NbTaRuCo5 (Pmm2) | LDA | DOS near E_F (about ±0.2 eV): 0.975 states/eV per atom
ZrN (Fm-3m), lattice fixed to that of TiN | LDA | stiffness matrix element C44: 128.8 GPa | Poisson's ratio (Voigt–Reuss–Hill average): 0.334 | longitudinal acoustic velocity (polycrystalline average): 10.58 km/s | transverse acoustic velocity v_T in polycrystalline form: 5.286 km/s | θ_D from elastic constants: 846.5 K; vs experiment: unstrained ZrN (B1, Fm-3m): Debye temperature 515 K (calorimetric, computed per mole of metal atoms, not per mole of all atoms, low-temperature specific heat)
beta-AgAlO2, -2.4% equibiaxial strain in (010) | HSE06@PBE | calculated lowest direct bandgap: 2.678 eV
LaMg4Si3 (P4/mmm) | PBEsol | V/N: 21.0 A^3/atom
LiZnF3 (Cmcm) | HSE06@PBE | calculated lowest direct bandgap: 6.917 eV
B2NP (R3m) | PET-OMat-S (machine-learned potential) | V/N: 8.8 A^3/atom
WTiS2Se2 (P-6m2) | optB88-vdW | formation energy: -0.99 eV atom⁻¹
rock-salt ScSb (Fm-3m) | HSE06 | calculated E_g: 0.00 eV